DFT results

| formula | case | functional | remark | result |
|---|---|---|---|---|
| single Re atom on freestanding monolayer 1H-MoSe2 with an O_Se substitutional defect in the upper face | where it lands from below | r²SCAN+rVV10 | this method missed its lab check | z − z_mid, with z_mid the mid-plane of the sheet -1.47 Å |
| one Zr atom on free-standing monolayer 1H-TaS2 with O in place of one S of the upper face | where it lands from below | rev-vdW-DF2 | the same calculation in r2SCAN+rVV10 missed its lab check | z − z_mid, with z_mid the mid-plane of the sheet -2.48 Å |
| single Bi atom on freestanding monolayer 1H-MoSe2 with an O_Se substitutional defect in the upper face | at the transition state for passing through | r²SCAN+rVV10 | - | z − z_mid, with z_mid the mid-plane of the sheet -1.24 Å; net Bader charge of Bi 0.66 e; Hirshfeld spin moment of Bi 0.16 Bohr magnetons; total spin moment of the cell 1 Bohr magnetons; shortest bismuth–oxygen distance 2.58 Å; shortest bismuth–selenium distance 2.59 Å |
| V adatom on a free-standing 1H-MoTe2 monolayer containing a single top-layer Te vacancy | at its deepest site | r²SCAN+rVV10 | - | z − z_mid, with z_mid the mid-plane of the sheet 1.29 Å; net Bader charge of V 0.76 e; Hirshfeld spin moment of V 1.82 Bohr magnetons; total spin moment of the cell 1 Bohr magnetons; shortest vanadium–molybdenum distance 2.54 Å; shortest vanadium–tellurium distance 3.05 Å |